Computed values

monoclinic CsGeClF2 [#11] was studied in HSE, where its calculated smallest valence-to-conduction band separation at the same k-point equals 4.48 eV and its calculated E_gap with SO coupling equals 4.47 eV.
Within r²SCAN, tetragonal RhCrCaP2 [#119] is found to have an elastic modulus c11 of 227 GPa, an elastic modulus c12 of 60.5 GPa, an elastic modulus c13 of 65.9 GPa, an elastic modulus c33 of 170 GPa, an elastic modulus c44 of 79.8 GPa and an elastic modulus c66 of 83.1 GPa.
Within r2SCAN+rVV10, triclinic Ag2SeBr8 [#2] is found to have a distance to the convex hull of 47 meV/atom, a crystal binding energy relative to isolated atoms of 2.09 eV atom⁻¹ and a mass per unit volume of 4.83 g/cc.
Within r2SCAN+rVV10, monoclinic AuCuK4Sb2 [#12] is found to have a me* of 0.40 m₀.
Within r2SCAN shifted to the HSE06 gap, AgScZrS4 [Imma] is found to have a n (E ∥ a, λ = 589 nm) of 3.15, a refractive index nb at 589 nm of 3.09 and a refractive index for 589 nm light polarised parallel to the c-axis of 3.14.
Within r2SCAN+rVV10, orthorhombic Ho2BaTe4 [#62] is found to have a principal component of the electric field gradient at the barium site of 1.31 ×10²¹ V/m², an EFG asymmetry (Ba) of 0.40, a Ba quadrupolar coupling constant CQ (absolute value) of 7.49 MHz and a highest Ba NQR frequency of 3.84 MHz.
Within r²SCAN, rhombohedral Cr8InCd3S16 [#160] is found to have a magnetic polarization J of 0.52 T and a DOS spin polarization at EF of 82 %.
Within r2SCAN+rVV10, C4H10CuN2O4 [C2/m] is found to have a distance to the convex hull of 97 meV/atom, a crystal binding energy relative to isolated atoms of 4.37 eV atom⁻¹ and a mass per unit volume of 2.07 g/cc.
orthorhombic AgPtMg2 [#47] was studied in r²SCAN, where its volume-specific absorption cross-section σ_abs/V of a small sphere in H₂O (400–700 nm) equals 20 μm²/μm³ and its volume-specific absorption cross-section σ_abs/V of a small sphere in H₂O (700–1350 nm) equals 2.6 μm²/μm³.
Within r²SCAN, tetragonal SnAu6Mg [#123] (remark: metallic, and in good metals electrons carry most of the heat) is found to have a Pugh's ratio B/G of 12.2, a compressional wave velocity of 2.93 km s⁻¹, a transverse speed of sound of 0.80 km s⁻¹, an average acoustic velocity of 0.91 km s⁻¹, a Debye temperature (ΘD) of 103 K and a glass limit of κ_lat of 0.36 W/m-K.
rhombohedral SrBa2B6O12 [#167] was studied in r²SCAN, where its m* of holes parallel to the (001) plane equals 2.0 m₀.
Within r²SCAN, tetragonal AgCrSc2C [#123] is found to have an ε′(633 nm) of 3.4 and an imaginary part of the dielectric function at 633 nm of 13.
Within r2SCAN+rVV10, monoclinic TiPu2Rb3Se6 [#12] is found to have a Pu atomic magnetic moment μ(Pu) of 4.83 μB and a Ti atomic magnetic moment μ(Ti) of 0.90 μB.
triclinic C14H14O2Se [#2] was studied in r2SCAN+rVV10 shifted to the HSE06 gap, where its refractive index extrapolated to infinite wavelength equals 1.83, its optical permittivity ε_opt equals 3.33, its refractive index n (λ = 589 nm) equals 1.90, its birefringence in the long-wavelength limit equals 0.444, its 589 nm birefringence equals 0.564 and its Abbe number (νd) equals 13.
Within r²SCAN, rhombohedral ZnSbF6 [#148] is found to have an elastic modulus c15 of 1.0 GPa.
Within r2SCAN+rVV10, Ba3TeSe2 [Immm] is found to have a me* of 0.41 m₀.